DFT results

standard-density a-SiO2 network prepared by the bond-switch technique, reaction Si-O + NH3 → Si-NH2 + H-O of one molecule with one Si-O bond, minimum encountered when sampling such bonds | r²SCAN on r²SCAN+rVV10 geometries (remark: the same calculation in r2SCAN+rVV10 missed its lab check on reaction energies; the glass is a bond-switching model) | overall reaction energy from the free gas molecule and guest-free glass to the product (negative if downhill): -0.22 eV
ZnGaInO4 (P2/m), rhodium substitutional on gallium, cation-ordered structure, lowest-energy configuration for each charge state | DD-r²SCAN (remark: the supercell may bias an open shell's anisotropy; not checked against measurements) | minimum principal component of the elastic dipole tensor for q = 0 (positive = expansive): 4.0 eV | intermediate eigenvalue of the elastic dipole tensor in charge state 0 (positive for lattice expansion): 6.6 eV | largest principal value of the elastic dipole tensor in charge state 0 (positive for lattice expansion): 7.7 eV
CH2C* → CHC* + H* on Co/Si-terminated CoSi2(110) | r²SCAN+rVV10//rev-vdW-DF2 (remark: the same calculation in rev-vdW-DF2 missed its lab check) | reaction barrier measured from the adsorbed reactant: 0.96 eV
interstitial Cl in amorphous In-Ga oxide (In:Ga = 3:1), mean over sites, Fermi level at the conduction band minimum, against ½Cl2 | HSE06 (relaxed in HSE06) (remark: a learned potential made the glass; not checked against measurements) | formation energy in charge state -1: 0.07 eV
amorphous phase of In-Ga-Zn-O with 4:2:3 cation stoichiometry, In atom (bonded to 5 O; to 6 O without the defect; 2.31 Å from the defect) at an O vacancy (charge +2; the missing O was bonded to 2 In and 2 Ga; nearest metals Ga at 2.3 Å, In at 2.3 Å, Ga at 2.6 Å, In at 2.6 Å and In at 3.4 Å) | LAK on r²SCAN geometries (remark: such values missed their lab check, which had only other elements; a learned potential made the glass) | quadrupole coupling constant C_Q of ¹¹⁵In: -99 MHz
(111) surface of silicon with one H atop every top-layer Si atom, etch step (*Si)SiH3 + HF(g) → *SiH + SiH3F(g) (HF breaking the last Si-Si back bond), surface unit cell of 1.15 nm² | RPBE//r²SCAN+rVV10 (remark: not checked against measurements) | ΔE_ads before reaction (negative if bound): 0.02 eV | reaction energy from the separated reactants to the separated products: -1.02 eV | E(adsorbed products) − E(separated reactants): -0.94 eV | desorption energy of the product molecule: -0.08 eV
atomic Cu adsorbed on Al-terminated θ-CuAl2(001) precovered with 3.4 CH3CH(CH2)CH3 per nm², 1.46 nm² cell | optB88-vdW//rev-vdW-DF2 (remark: the same calculation in rev-vdW-DF2 missed its lab check on clean surfaces; the surface itself rearranges) | formation energy with respect to Cu(s): -0.21 eV | coverage-induced change in adsorption energy from the clean surface (positive if weaker): -0.58 eV
amorphous GaZnO_x (Ga/Zn = 1/2), Ga atom (neighbours O at 1.87, 1.88, 2.08 and 2.09 Å; nearest metal Zn at 2.85 Å; 1.94 Å from the defect) with the most spin in its sphere at an O vacancy (charge +1; the missing O was bonded to 1 Ga and 3 Zn; nearest metals Ga at 1.9 Å, Zn at 2.2 Å, Zn at 2.3 Å, Zn at 2.5 Å and Zn at 3.5 Å) | HSE06 on r²SCAN geometries (remark: not checked against measurements; a learned potential made the glass; it may ionize in a larger cell; this method's Ga and In couplings were 30 to 70% too small in two measured radicals; the isotropic part lacks core polarization; this form is never the stable one in HSE06) | isotropic component of the ⁶⁹Ga hyperfine coupling tensor: 2682 MHz | principal ⁶⁹Ga hyperfine coupling constant of smallest magnitude: 2623 MHz | ⁶⁹Ga hyperfine coupling A_yy (intermediate-magnitude principal value): 2626 MHz | ⁶⁹Ga hyperfine coupling A_zz (largest-magnitude principal value): 2797 MHz